Calculated properties

Crystal, Case, Functional, Remark, E_ads before reaction (negative = bound) [eV], Reaction energy with both reactants and products at infinite separation [eV], "Reaction energy from separated reactants to adsorbed products, before desorption [eV]", E_des (product) [eV]
Cl-covered Si(001)-2×1 with rebonded SB steps, "reaction GeH4(g) + Cl* → GeH3* + HCl(g) (exchange with a surface group; the two bonds swap partners) at a surface Si atom that is rebonded to a step, in-plane supercell area 4.73 nm²", r²SCAN+rVV10, not checked against measurements, -0.24, 0.48, 0.43, 0.05